- La2Y2S3 (C2/m): DFT-HSE06 calculated bandgap 0.0 eV
- ZrTe6Cl6 (Pbcm): r2SCAN+rVV10 principal EFG component Vzz at the Zr site -4.66 ×10²¹ V/m², Zr-site field-gradient asymmetry parameter 0.23, Zr NQCC (absolute value) 19.8 MHz, highest Zr NQR frequency 5.88 MHz
- KCON5 (P2_1/c): DFT-r2SCAN number of 2p electrons per nitrogen atom in filled states 3.0, centre of gravity of the occupied N 2p states with respect to the top of the valence band -4.60 eV
- C22H12N2 (P2_1/c): r2SCAN + spin-orbit coupling spin splitting ΔEVB 0.00 meV, VB spin-splitting coefficient α 0.00 eV Å, conduction-band spin splitting Δc 0.00 meV, coefficient α of the linear-in-k spin splitting in the conduction band 0.00 eV Å
- ZrTaV2Ge2 (P4mm): DFT-r2SCAN Zr 4d partial density of states at the Fermi level per eV per Zr atom 0.50, Ta 5d partial density of states at the Fermi level per eV per Ta atom 0.63, V 3d partial density of states at the Fermi level per eV per V atom 0.56, Ge 4s partial density of states at the Fermi level per eV per Ge atom 0.003, Ge 4p partial density of states at the Fermi level per eV per Ge atom 0.067
- La3YO6 (R-3): DFT-r2SCAN DOS effective mass md* of the conduction band 0.61 m₀, NC (300 K) 1.2e+19 cm^-3, gap to the next-higher conduction band 0.54 eV, effective mass of holes 7.8 m₀, effective hole mass for density of states calculations 17 m₀, 300 K effective density of valence-band states NV 1.7e+21 cm^-3
- NaInCl2F2 (P2/c): DFT-r2SCAN In NQCC (absolute value) 66.8 MHz, highest In NQR frequency 10.3 MHz, principal EFG component Vzz at the Cl site -11.7 ×10²¹ V/m², Cl-site field-gradient asymmetry parameter 0.54, Cl NQCC (absolute value) 23.1 MHz, highest Cl NQR frequency 12.1 MHz
- Ca4YZn5 (P4/mmm): DFT-r2SCAN elastic stiffness constant C11 62.4 GPa, elastic stiffness constant C12 31.1 GPa, elastic stiffness constant C13 29.5 GPa, elastic stiffness constant C33 61.6 GPa, elastic stiffness constant C44 35.9 GPa, elastic stiffness constant C66 37.2 GPa